Calculated properties

Formula	Symmetry	System	Method	Remark	Result
orthorhombic La$_{3}$ZnO	Cmcm	-	r²SCAN+rVV10	-	average net Bader charge per La atom 0.98 e; average net Bader charge per Zn atom -1.49 e; average net Bader charge per O atom -1.45 e
trigonal Mg$_{2}$Al$_{2}$Te$_{5}$	P$\bar{3}$m1	-	r²SCAN+rVV10	-	electron effective mass 0.35 m_e
orthorhombic Zr$_{6}$PdC$_{4}$	Cmcm	-	r2SCAN	-	450 nm reflectance 42 %; 550 nm reflectance 41 %; 633 nm reflectance 44 %; 650 nm reflectance 44 %
monoclinic AgHg(SO$_{4}$)$_{2}$	C2/m	-	r2SCAN	-	energy separation to the next valence band of the same spin 0.07 eV
C12H12Cl2CuN4O10	P-1	-	r²SCAN+rVV10	-	K$_{0}$ 17 GPa
monoclinic Ba$_{6}$P$_{2}$I$_{3}$Br	C2/m	-	r²SCAN+rVV10	-	average net Bader charge per Ba atom 1.27 e; average net Bader charge per P atom -2.00 e; average net Bader charge per I atom -0.91 e; average net Bader charge per Br atom -0.92 e
tetragonal Hf$_{2}$Ni$_{9}$Ga	P4/mmm	-	r2SCAN	-	nearest-neighbour bond length d(Ni–Ga) 2.48 angstrom; distance between nearest nickel atoms 2.48 angstrom; nearest-neighbour bond length d(Hf–Ni) 2.59 angstrom
rhombohedral Na$_{3}$In$_{3}$RhO$_{8}$	R$\bar{3}$m	-	r²SCAN shifted to the HSE06 gap	-	n$_{⊥c}$ (λ = 589 nm) 2.17; c-axis refractive index at 589 nm 2.13
triclinic C$_{22}$H$_{30}$N$_{4}$O$_{6}$	P$\bar{1}$	-	r²SCAN+rVV10	-	shear elastic modulus 4.9 GPa; Young's modulus 13.1 GPa; Poisson's ratio 0.33; theoretical density 1.41 g/cm³; bulk modulus 12.0 GPa; universal elastic anisotropy index 2.8
monoclinic SmGd$_{3}$Al$_{4}$O$_{12}$	Pm	155Gd Mössbauer spectroscopy	r2SCAN	-	average isomer shift relative to the SmPd$_{3}$ source 0.56 mm/s
POBr3	Pnma	-	r²SCAN+rVV10	-	effective electron mass in the b direction 0.92 m_e; electron effective mass along the c axis 1.2 m_e; effective mass of electrons along the crystallographic a axis 2.6 m_e
cubic Sc$_{4}$NiCu	F$\bar{4}$3m	-	r2SCAN	metallic, and in good metals electrons carry most of the heat	K/μ 3.18; P-wave velocity V$_{P}$ 5.10 km/s; transverse elastic wave velocity v$_{t}$ 2.40 km/s; Debye velocity 2.70 km/s; Debye temperature θ$_{D}$ 301 K; amorphous limit of the lattice thermal conductivity 0.77 W/m·K
monoclinic Pb$_{2}$Zr$_{3}$S$_{8}$	C2/m	-	r²SCAN+rVV10	-	elastic tensor component C$_{11}$ 87.3 GPa; elastic tensor component C$_{12}$ 29.2 GPa; elastic tensor component C$_{13}$ 44.8 GPa; elastic tensor component C$_{22}$ 92.8 GPa; elastic tensor component C$_{23}$ 47.4 GPa; elastic tensor component C$_{33}$ 97.4 GPa
NbVSn4	I4/mcm	-	r2SCAN	-	magnetisation μ$_{0M}$ 0.005 T; spin polarization at the Fermi level 44 %
trigonal BaSr$_{3}$Cu$_{4}$	P3m1	-	r²SCAN+rVV10	-	average net Bader charge per Ba atom 0.86 e; average net Bader charge per Sr atom 0.88 e; average net Bader charge per Cu atom -0.87 e
cubic K$_{2}$EuIO$_{6}$	Fm$\bar{3}$m	-	r²SCAN shifted to the HSE06 gap	-	refractive index n (λ → ∞) 1.84; electronic dielectric constant 3.37; 589 nm refractive index 1.90; ν$_{d}$ 11; optical absorption edge at 1 μm⁻¹ (direct transitions only) 3.00 eV; theoretical E$_{onset}$ − E$_{g}$ 0.23 eV